PET-MAD-S 1.6 (machine-learned potential) gives TiRh4ZnCdAl (P4mm) (2 + 2 superlattice) a volume of 14.4 Å³/atom.
PBEsol predicts that orthorhombic Pd3Ag2Sb (Cmmm) (remark: doubtful: it relaxed to a cell whose proportions differ from the given one's by over 8%) has a density of states within about 0.4 eV of the Fermi level of 0.393 states/eV per atom.
LDA predicts that orthorhombic NiPtGe4 (P2_12_12) (superlattice, 2/2 stacking) (remark: doubtful: it includes the strain energy of another functional's geometry) has a formation energy of -0.29 eV/atom.
PET-MAD-S 1.6 (machine-learned potential) gives hexagonal SrAgAu4 (P-6m2) an elastic constant C44 of 25.29 GPa, a highest zone-centre vibration of the computed cell of 174.5 cm⁻¹, a Poisson's ratio (Hill average) of 0.365, a longitudinal speed of sound in a polycrystal of 3.154 km/s, a transverse speed of sound in a polycrystal of 1.453 km/s and an elastic Debye temperature of 175.4 K.
r2SCAN predicts that InSnCu2 (P-6m2) (3 + 3 superlattice) has a density of states within about 0.4 eV of the Fermi level of 0.348 states/eV per atom.
PBEsol gives ZrNbGa (P4/nmm) a formation energy of -0.47 eV/atom.
MACE-MPA-0 (machine-learned potential) gives tetragonal U2BiSbTe2 (P-4m2) (superlattice, 1/1 stacking) a bulk modulus of 59 GPa.
MS1 predicts that tetragonal HfTiAs (I4/mmm) (superlattice, 1/1 stacking) has a calculated band gap of 0.00 eV.